Calculated properties

rock-salt ZnO doped with 4.17 at.% Mn (cation basis), σ = 0, single SQS configuration, Zn46Mn2O48
functional: DFT (PBEsol)
remark: the same calculation in r2SCAN+rVV10 missed its lab check
energy difference from the wurtzite phase, E − E_wurtzite: 214.5 meV per formula unit

zinc-blende GaAs (F-43m), Pd on Ga's site, charge -1, spin 1, about C3v symmetry, nucleus: As with 4 Ga at 2.45 to 2.47 Å, 6.18 Å from the atom with the most spin, mean of 6 alike
functional: HSE06 hybrid DFT
remark: the ground state is unsure; sensitive to the k-mesh
atomic spin population (Voronoi partitioning): 0.030 electrons
s-orbital spin population in the atom's PAW sphere: 0.002 electrons
p-orbital spin population in the atom's PAW sphere: 0.017 electrons

clean (001)-oriented monoclinic HfO2 surface, Ga atom (bonded to 3 C, and to O of the surface) of intact adsorbed GaEt3, adsorbate coverage of 0.95 per nm²
functional: r2SCAN+rVV10
remark: the surface is metastable, as it has a lower form
length of the shortest gallium–carbon bond: 1.97 Å
d_max(Ga–C): 2.13 Å
interatomic distance of the Ga-O bond (adsorbate to substrate): 1.96 Å
height along the surface normal, measured from the adsorbate-free slab's topmost heavy atom: 1.9 Å

h-boron nitride (P63/mmc), N on the B site, at the measured lattice, charge +1, spin 1/2, about D3h symmetry, nucleus: N with 3 B at 1.42 to 1.46 Å, 2.89 Å from the atom with the most spin, mean of 3 alike
functional: HSE06 hybrid DFT
isotropic hyperfine parameter A_iso of ¹⁴N: 1.03 MHz
dipolar hyperfine coupling T of ¹⁴N (A∥ = A_iso + 2T): 1.36 MHz
e²Qq/h (¹⁴N): 0.16 MHz
asymmetry parameter η: 0.22
atomic spin population (Voronoi partitioning): 0.025 electrons
s-orbital spin population in the atom's PAW sphere: 0.001 electrons

amorphous multicomponent oxide with In, Ga and Zn cations in a mole ratio of 1:2:1, In atom (neighbours O at 2.08, 2.16, 2.17, 2.23 and 2.27 Å; nearest metal Ga at 2.93 Å; 3.03 Å from the defect) at an O vacancy (charge +2; the missing O was bonded to 1 In, 1 Ga and 1 Zn; nearest metals Ga at 1.9 Å, Zn at 2.1 Å, In at 3.0 Å, In at 3.1 Å and In at 3.4 Å)
functional: LAK on r2SCAN geometries
remark: such values missed their lab check, which had only other elements; a learned potential made the glass; the structure isn't a minimum in HSE06; includes a lasting rearrangement of the glass
C_Q(¹¹⁵In): 298 MHz
electric field gradient asymmetry parameter: 0.63

(2×1)-reconstructed Si(100) surface with each dimer atom capped by a single H, etch step (*Si)2(*SiH)Si• + FNO(g) → (*Si)2(*SiH)SiF + NO(g) (the dangling bond taking F from FNO), cell area 1.18 nm²
functional: RPBE//r2SCAN+rVV10
remark: r2SCAN+rVV10 missed its lab check on barriers; no saddle was found; other bonds change too; semilocal DFT tends to lower or remove radicals' barriers
overall energy barrier (largest increase from any state to a subsequent one, including desorption): 0.89 eV

pristine α-Al2O3(0001), Cl atom (bonded to Al of the surface) of the adsorbed product of the step BCl3 → BCl2* + Cl*, adsorbate coverage of 0.73 per nm²
functional: r2SCAN ΔSCF on r2SCAN+rVV10 geometries
remark: its lab check passed, but had no case like this; the product may have lower forms
Cl 2p3/2 binding energy (referenced to the vacuum level of the adsorbate-free surface, calibrated to one measured line): 203.22 eV

Sb3 cluster on Ir(111), not reacted with the substrate
functional: DFT (PBEsol)
remark: the same calculation in r2SCAN+rVV10 missed its lab check
heaped or upright minus flat-lying energy difference: 3.23 eV

Rh solute at the (10-12)[1-210] symmetrical tilt grain boundary in hcp Ru, Ru substitutional site, 1.3 Å off the boundary plane, 1 solute/0.69 nm²
functional: r2SCAN meta-GGA
remark: this method missed its lab check
E_seg relative to a substitutional site in bulk Ru (negative if bound): -0.01 eV

W (tungsten) (Im-3m), unsupported 1.12-nm-thick nanosheet with (110) faces, made, 5 layers of atoms, upper face decorated with ordered oxygen adatoms at an areal density of 7 nm⁻²
functional: RPBE on rescaled r2SCAN geometries
remark: not checked against measurements
adsorption energy per O atom relative to ½ O2 (negative = bound, no ZPE): -3.82 eV

the reaction SiHCl3* → SiHCl2* + Cl* on Si-terminated tetragonal WSi2(112) precovered with 4.8 CH3 per nm², 1.24 nm² cell
functional: optB88-vdW//rev-vdW-DF2
remark: not checked against measurements; the surface itself rearranges; the layer rearranges into a higher form than its reference, and a lower one may exist
Δ_rE for separately adsorbed species: 0.24 eV

hydroxylated monoclinic ZrO2 (-111) facet with 4.5 μ-OH groups per nm², F atom (bonded to C, and to Zr of the surface) of intact adsorbed CHF3, adsorbate coverage of 0.75 per nm²
functional: PBEsol ΔSCF on r2SCAN+rVV10 geometries
remark: not checked against measurements
E_B(F 1s) − E_B(F 1s, F bonded to C in CHF3 gas): -1.37 eV

4H-silicon carbide, O at an interstitial site complexed with substitutional Mg on the Si site, 4H polytype, charge -1, spin 1/2, on the quasi-cubic site of Si, about Cs symmetry, nucleus: Si with 1 O at 1.63 Å and 3 C at 1.84 to 1.85 Å, 2.63 Å from the atom with the most spin
functional: HSE06 hybrid DFT
remark: the isotropic part lacks core polarization
²⁹Si A-tensor principal component of least magnitude: -52.8 MHz
²⁹Si principal hyperfine coupling constant (intermediate in magnitude): -52.8 MHz
largest-magnitude principal value of the ²⁹Si hyperfine tensor: -65.4 MHz

bare WC(0001), ending in W, ordered monolayer of the carboxylic acid C7H6O2 (R-COOH → RCOO* + ½ H2, R = phenyl), 1-molecule cell, 3.42 molecules/nm²
functional: rev-vdW-DF2
remark: this kind of calculation missed its lab check
monolayer thickness (top atom of the uncoated surface to top atom of the molecules, excluding H): 7.0 Å

ruthenium diffusion along the (001) Σ5 twist boundary in fcc Rh
functional: DFT (PBEsol)
remark: the same calculation in r2SCAN missed its lab check
activation energy Q for diffusion parallel to [-130], incl. any defect formation: 2.27 eV

Al2O3 (amorphous) on MoS2 (monolayer), O atom (bonded to 2 Al at 1.72 to 1.74 Å with an angle of 119°; 3.1 Å from the defect's centre; 1.6 Å into the amorphous Al2O3 from the interface) at an O dangling bond (backed by two Al) (charge -1; 1.1 Å into the amorphous Al2O3 from the interface) in a stack
functional: PBEsol ΔSCF on HSE06+D3(BJ) geometries
remark: atoms' shifts narrowly missed their lab check; one small model of the interface; includes a wider rearrangement of the stack
E_B(O 1s, with defect) − E_B(O 1s, same atom without defect): -0.98 eV
initial-state term of ΔE_B(O 1s) relative to the same atom in the defect-free model: -0.93 eV
final-state (screening) contribution to the O 1s binding energy shift relative to the same atom in the defect-free structure: -0.05 eV

hydroxylated α-cristobalite SiO2(101) (single silanols, 4.9 OH/nm²), reaction Ge-O-H* + SiH3(NiPr2) → Ge-O-SiH3* + HNiPr2 (next cycle's ligand exchange; following O-H* + GeCl4 → O-GeCl3* + HCl and then O-GeCl3* + H2O → O-GeCl2(OH)* + HCl and then O-GeCl2(OH)* + H2O → O-GeCl(OH)2* + HCl and then O-GeCl(OH)2* + H2O → O-Ge(OH)3* + HCl; the grafted Ge is bonded to one O of the surface), cell area 1.63 nm²
functional: HSE06-D3(BJ)//r2SCAN+rVV10 with a ωB97M-V cluster correction
remark: not checked against measurements
reactant E_ad (negative for exothermic adsorption): -0.94 eV
E_rxn (non-interacting reactants to non-interacting products): -0.53 eV
reaction energy from isolated reactants to adsorbed products (before desorption): -1.21 eV
desorption energy E_des of the gaseous product: 0.68 eV

Mo(C6H6)2 adsorbed on Mo(321) already carrying 10.8 NH adsorbates per square nanometre, supercell area of 1.67 nm²
functional: optB88-vdW//rev-vdW-DF2
remark: the same calculation in rev-vdW-DF2 missed its lab check on clean surfaces; an adsorbed state may be short-lived; it may split as it lands; an adsorbate's ring lies on the surface, and has nearly left its metal; it binds differently on the clean surface
E_ads − E_ads(clean surface), positive if weaker: 4.29 eV

luzonite Ga3AlAs4 (P-43m), C on Ga's site, an ordered alloy
functional: r2SCAN meta-GGA
shortest C–As bond length, q = +1: 2.09 Å
carbon displacement from the lattice site in the +1 charge state: 0.03 Å
shortest C–As bond length, q = 0: 2.13 Å
carbon displacement from the lattice site in the 0 charge state: 0.01 Å
shortest C–As bond length, q = -1: 1.98 Å
carbon displacement from the lattice site in the -1 charge state: 1.08 Å

bare Ta(110), Ru atom (in ORu; bonded to O, and to 2 Ta of the surface) of reacted RuO4 (split into ORu (on Ta) and 3 × O (on Ta)), coverage 0.81 per nm²
functional: PBEsol ΔSCF on r2SCAN+rVV10 geometries
remark: not checked against measurements; other products may be lower; less sure for a transition metal in a compound
E_B(Ru 3d5/2) + Φ(adsorbate-free surface) − E_B(Ru 3d5/2 of Ru bonded to 4 O in gas-phase RuO4): -10.93 eV

clean Al(111), ordered monolayer of the alkyne C10H18 (R-C≡CH → RCC* + ½ H2, R = octyl), 1-molecule cell, 4.84 molecules/nm²
functional: optB88-vdW on rev-vdW-DF2 geometries
remark: not checked against measurements; a thicker slab binds a little more weakly
reaction energy per molecule relative to the uncoated surface and gas-phase molecules (negative = favorable): -1.41 eV

ligand redistribution SnCl4(g) + GeH4(g) → SnHCl3(g) + GeH3Cl(g)
functional: PW6B95-D3(BJ)//ωB97X-D3(BJ)
remark: not checked against measurements
molar reaction enthalpy Δ_rH at T = 298 K: 2.9 kJ/mol

O interstitial defect near the interface between SiO2 and the underlying Si3N4, distance to interface 2 = 0.5 Å, in a-SiO2, CN(Si) = 2 at q = +2, CN(Si) = 2 at q = -2
functional: TASK
remark: one site in one model; includes a wider rearrangement of the stack; the defect moves or rebonds away from this site; not converged with the cell's size; the same calculation in HSE06 missed its lab check
effective electron correlation energy, U_eff, of the defect in charge state +1: 0.62 eV

bare (110) face of InP, C atom (in CH3O; bonded to 3 H and O) of the adsorbed product of the step MeOH → OMe* + H* (MeOH dissociates at a bond to H), adsorbate coverage of 0.68 per nm²
functional: HSE06 ΔSCF on r2SCAN+rVV10 geometries
remark: its lab check passed, but had no case like this; the product may have lower forms
C 1s binding energy (referenced to the vacuum level of the adsorbate-free surface, calibrated to one measured line): 289.94 eV

amorphous multicomponent oxide with In, Ga and Zn cations in a mole ratio of 1:3:6, Ga atom (bonded to 4 O; 3.58 Å from the defect) at an O vacancy (charge +2; the missing O was bonded to 4 Zn; nearest metals Zn at 2.4 Å, Zn at 2.8 Å, Zn at 3.0 Å, Zn at 3.1 Å and Ga at 3.6 Å)
functional: r2SCAN meta-GGA
remark: not checked against measurements; a learned potential made the glass; includes a lasting rearrangement of the glass; without the cell's charged background, about 0.2 eV higher per unit of positive charge; with the core hole its sign may differ
initial-state Ga 1s core-level binding energy shift relative to the Ga average in the defect-free film: 0.19 eV
initial-state Ga 1s core-level binding energy shift relative to the same atom in the defect-free structure: -0.14 eV

RuSi (ruthenium monosilicide) (Pm-3m), vacancy-mediated migration of Y, occupying the Ru lattice site, associated with a missing Ru atom
functional: PBEsol on r2SCAN geometries
remark: not checked against measurements; an upper bound; activation energies built on it missed their lab check
barrier to long-range 3D migration: 3.38 eV
energy of the highest solute–vacancy exchange transition state above the lowest-energy solute–vacancy pair: 1.98 eV

gas-phase reaction of NiCl2 with SiHCl3 giving the oxidative-addition product NiH(SiCl3)Cl2
functional: ωB97M-V on a saddle from the learned potential OrbMol-v2
remark: not checked against measurements; DFT didn't confirm this saddle; a far lower saddle may exist
transition-state electronic energy relative to the separated reactants (quintet path, step 1 of 2): 489.4 kJ/mol
transition-state electronic energy relative to the separated reactants (quintet path, step 2 of 2): 439.9 kJ/mol

gallium zinc oxide (amorphous, 1 Ga per 1 Zn), O atom (bonded to 1 Ga and 3 Zn; 3.58 Å from the defect) at an O vacancy holding one H (charge +1; as H on metal; the missing O was bonded to 2 Ga and 1 Zn; nearest metals Ga at 1.8 Å, Zn at 2.0 Å, Ga at 2.8 Å, Ga at 3.5 Å and Ga at 3.6 Å)
functional: LAK on r2SCAN geometries
remark: such values missed their lab check; a learned potential made the glass; the sign means little, as η is near 1
¹⁷O quadrupole coupling C_Q (eQV_zz/h): -3.39 MHz

amorphous Si3N4 slab bearing 4.3 NH2 and 4.3 NH per square nanometer of surface, etch step (*N)SiF3 + HF(g) → *NH + SiF4(g) (HF breaking the last Si-N back bond; once the site has reacted with 2 HF; the site also has a dative bond to *NH2), reacting Si initially bonded to three F (1.61, 1.61, 1.63 Å) and two N (1.73, 2.15 Å), breaking the 1.73 Å bond, cell area 1.16 nm²
functional: HSE06-D3(BJ)//r2SCAN+rVV10 with a ωB97M-V cluster correction
remark: not checked against measurements; its edge-sharing tetrahedra may be unusually reactive; one patch of a glass that a learned potential made; one site of one small amorphous model; the surface is metastable, as it has a lower form
E_rxn (non-interacting products minus non-interacting reactants): -0.40 eV
reaction energy from separated reactants to adsorbed products: -1.10 eV
desorption energy of the gas-phase product: 0.70 eV

reaction [Pb(H3SiO4)(H2O)3]⁺(aq) ⇌ [Pb(H3SiO4)(OH)(H2O)2](aq) + H⁺(aq), ligand, in any protonation state: silicate
functional: LC-ωPBE-D3(BJ)/SMD//B3LYP-D4 with no outer waters and a literature proton hydration energy
remark: the same calculation in ωB97M-V/SMD missed its lab check; the method's mean absolute error on like measurements is 4.1 log units
dissociation constant (pKa, 25 °C): 8.7

gas-phase dissociative electron attachment e⁻ + BMe2(NiPr2) → BMe(NiPr2) + CH3⁻
functional: ωB97M-V//ωB97X-D3(BJ)
remark: not checked against measurements
thermochemical onset at 0 K: 4.26 eV

amorphous In-Zn oxide (In:Zn = 2:1), O atom (bonded to 3 In and 1 Zn at 1.89 to 2.33 Å), defect-free, quenched sample 3
functional: r2SCAN meta-GGA
remark: such values missed their lab check; a learned potential made the glass
¹⁷O quadrupole coupling C_Q (eQV_zz/h): 1.47 MHz
electric field gradient asymmetry parameter: 0.84